Simulation summary

We ran ωB97M-V//ωB97X-D3(BJ) on gaseous GaCl2(OH2) (name: aquadichlorogallium) and found that its Ga 4s character of the excess-electron orbital in the fragmented anion is 43 %, its Cl 3p character of the excess-electron orbital in the fragmented anion is 39 %, its Ga 4p character of the excess-electron orbital in the fragmented anion is 14 % and its r_rms of the excess-electron orbital (fragmented anion) is 2.1 angstrom.

We ran ωB97M-V//ωB97X-D3(BJ) on gaseous GaF3(OMe2) (name: (dimethyl ether)trifluorogallium) and found that its Ga 4s character of the excess-electron orbital in the fragmented anion is 45 %, its Ga 4p character of the excess-electron orbital in the fragmented anion is 25 %, its F 2p character of the excess-electron orbital in the fragmented anion is 23 %, its excess-electron MO character beyond the occupied free-atom AO shells in the dissociated anion is 6 % and its r_rms of the excess-electron orbital (fragmented anion) is 1.7 angstrom.